DFT results

hydroxylated monoclinic ZrO₂(1̄11) with 4.5 bridging OH nm⁻², reaction [C4H9S]* + MoO2Cl2 → Cl* + [C4H9S]MoO2Cl at a full inhibitor layer of butanethiol (bound by BuSH + OH* → C4H9S* + H2O; 3.0 per nm²), less one molecule per cell,, 1.33 nm² cell, gas at 10 Pa
functional: transition-state theory on ωB97M-V//r2SCAN+rVV10
remark: not checked against measurements; no saddle was found; the adsorbed product is only the whole precursor, with a bridging ligand; the products lie above the transition state; with estimated vibrations
log10 of the net rate per site in s⁻¹ at 250 °C, ignoring competing reactions: -5.4
log10 of the net rate per site in s⁻¹ at 400 °C, ignoring competing reactions: 0.4
log10 of the net rate per site in s⁻¹ at 550 °C, ignoring competing reactions: 3.7

(Zn, Hf)-codoped w-Al₀.₇₅Sc₀.₂₅N with Zn on 8.33% and Hf on 8.33% of cation sites, stress-free, one quasi-random Al28Sc12Hf4Zn4N48 cell
functional: r2SCAN+rVV10
mean Z*⊥(Zn), perpendicular to c: 1.90 e
mean Z*33 of Zn (3 ∥ c): 1.99 e
mean Z*⊥(N), perpendicular to c: -2.76 e
mean Z*33 of N (3 ∥ c): -2.96 e

one Sn atom on free-standing graphene with a six-atom hole (one ring) whose 6 rim atoms each carry one F
functional: RPBE on r2SCAN+rVV10 geometries
remark: not checked against measurements; a trap on the path costs more to leave; the highest hop lies on one face, not in the crossing
through-sheet diffusion barrier from where the atom lands: 0.64 eV

amorphous InGaZnO4 (cooled at 3 K/ps), Ga atom (bonded to 5 O; 3.08 Å from the defect) at an O vacancy (charge 0; the missing O was bonded to 3 In and 1 Zn; nearest metals In at 1.4 Å, In at 2.0 Å, In at 2.7 Å, Zn at 2.7 Å and Ga at 3.1 Å)
functional: r²SCAN
remark: not checked against measurements; a learned potential made the glass; it may ionize in a larger cell; with the core hole its sign may differ
initial-state Ga 1s core-level binding energy shift relative to the Ga average in the defect-free film: -0.09 eV
initial-state contribution to the Ga 1s binding energy shift, referenced to the same atom with no defect present: -0.10 eV

an adatom of Pt on free-standing monolayer 2H-WSe2
functional: dielectric-dependent range-separated hybrid r2SCAN
remark: a charge is only barely stable
q at EF = E_VBM + Eg/2: 0.00 e
highest accessible stable charge state q: 1 e
lowest thermodynamically stable charge state: -1 e

wurtzite AlN in P63mc, Be on Al's site next to a vacancy of Al, net spin 1 μB at charge -1 and 0 μB at charge -2
functional: r²SCAN
remark: the spin is unsure; may be a broken-symmetry spin state; the pair isn't bound at some charges; from an extrapolated curve; such barriers missed their lab check, and real ones can be far lower
classical h⁺ capture barrier (CCD curve crossing, q_initial = -2): 0.92 eV

F + Hg system (two neutral atoms in free space), lowest electronic state found, relative to the separate atoms
functional: scalar-relativistic PBE0
remark: not checked against measurements
interaction potential at an internuclear distance of 0.6 Å: 609.8 eV
interaction potential at an internuclear distance of 0.7 Å: 353.4 eV
interaction potential at an internuclear distance of 0.8 Å: 212.8 eV
interaction potential at an internuclear distance of 0.9 Å: 130.9 eV
interaction potential at an internuclear distance of 1 Å: 81.23 eV
interaction potential at an internuclear distance of 1.1 Å: 50.17 eV

(Mg, Ta)-codoped w-GaN with Mg on 16.7% and Ta on 8.33% of cation sites, stress-free, one quasi-random Ga36Mg8Ta4N48 cell
functional: HSE06
remark: not checked against measurements
√(C33^D/ρ): 7.31 km s⁻¹